With transition-state theory on r2SCAN+rVV10, we obtain for the reaction [C2H3O2]* + AlMe2(OiPr) → Me* + [C2H3O2]AlMe(OiPr) (AlMe2(OiPr) = isopropoxodimethylaluminium) at a full inhibitor layer of acetic acid (bound by AcOH + OH* → C2H3O2* + H2O; 3.4 per nm²) on amorphous SiO$_{2}$ with 4.1 OH/nm² (supercell area 1.45 nm², p$_{gas}$ = 10 Pa) (remark: not checked against measurements; an unconfirmed saddle; one patch of a glass that a learned potential made; the slab has a lower form; with estimated vibrations) a log10(net TOF / s⁻¹) at 150 °C, without competing reactions of -6.2, a log10(net TOF / s⁻¹) at 250 °C, without competing reactions of -5.4 and a log10(net TOF / s⁻¹) at 350 °C, without competing reactions of -5.0.

Calculations on the reaction NH2* + benzaldehyde → N=C7H6* + H2O on amorphous Si$_{3}$N$_{4}$, surface groups: 4.3 NH$_{2}$/nm² + 4.3 NH/nm² (supercell area 1.16 nm², p$_{gas}$ = 10 Pa) with transition-state theory on ωB97M-V//r2SCAN+rVV10 (remark: r2SCAN+rVV10 missed its lab check on sticking probabilities; its edge-sharing tetrahedra may be unusually reactive; one patch of a glass that a learned potential made; the saddle may be that of another motion; the slab has a lower form; with estimated vibrations) yield a log10(net TOF / s⁻¹) at 150 °C, without competing reactions of -14.5, a log10(net TOF / s⁻¹) at 250 °C, without competing reactions of -12.3, a log10(net TOF / s⁻¹) at 350 °C, without competing reactions of -10.8 and a log10(net TOF / s⁻¹) at 450 °C, without competing reactions of -9.8.

Calculations on the reaction HfCp(NMe2)3 → C11H22HfN3* + H* (by C-H scission; HfCp(NMe2)3 = (cyclopentadienyl)tris(dimethylamido)hafnium) at a full inhibitor layer of C6H6 (bound by C6H6 → C6H6*; 2.5 per nm²), less one molecule per cell, on clean Ru(0001) (supercell area 1.57 nm², p$_{gas}$ = 10 Pa) with transition-state theory on r2SCAN+rVV10 (remark: not checked against measurements; an unconfirmed saddle; assumes that the H is carried off; the inhibitors move aside, over an unknown barrier; with estimated vibrations) yield a log10(net TOF / s⁻¹) at 150 °C, without competing reactions of 4.0, a log10(net TOF / s⁻¹) at 250 °C, without competing reactions of 2.5 and a log10(net TOF / s⁻¹) at 350 °C, without competing reactions of 1.0.

Calculations on the reaction O-[C4H12NSi]* + MoO2Cl2 → O-MoOCl2(O[C4H12NSi])* at a full inhibitor layer of bis(dimethylamino)dimethylsilane (bound by SiMe2(NMe2)2 + H* → SiC4H12N* + C2H7N; 1.8 per nm²), less one molecule per cell, on amorphous Al$_{2}$O$_{3}$ with 7.2 OH/nm² (supercell area 1.11 nm², p$_{gas}$ = 10 Pa) with transition-state theory on ωB97M-V//r2SCAN+rVV10 (remark: not checked against measurements; an unconfirmed saddle; one patch of a glass that a learned potential made; other bonds change too; the product can fall back, so it assumes a further step that takes 1 s; the slab has a lower form; with estimated vibrations) yield a log10(net TOF / s⁻¹) at 250 °C, without competing reactions of -3.9, a log10(net TOF / s⁻¹) at 400 °C, without competing reactions of -6.0 and a log10(net TOF / s⁻¹) at 550 °C, without competing reactions of -7.4.

Calculations on the reaction [C4H10O3P]H* + HfI4 → [C4H10O3P]HfI3* + HI at a full inhibitor layer of butylphosphonic acid (bound by BuPO3H2 → PC4H10O3* + ½ H2; 5.4 per nm²) on clean W(110) (supercell area 1.48 nm², p$_{gas}$ = 10 Pa) with transition-state theory on optB88-vdW//r2SCAN+rVV10 (remark: not checked against measurements; from a constrained structure, not a true saddle; the final products' energy is unknown; with estimated vibrations) yield a log10(net TOF / s⁻¹) at 150 °C, without competing reactions of -46.1, a log10(net TOF / s⁻¹) at 250 °C, without competing reactions of -37.7 and a log10(net TOF / s⁻¹) at 350 °C, without competing reactions of -31.9.